DFT results

Within DFT-PBEsol, SrPbHf2O6 (space group Fm-3m) is found to have a ρ$_{calc}$ of 8.997 g cm⁻³, an average nearest-neighbour interatomic distance of 2.221 Å, a lattice parameter along the a axis of 8.204 Å and a mean distance between the lead site and the 12 closest atoms of 2.900 Å.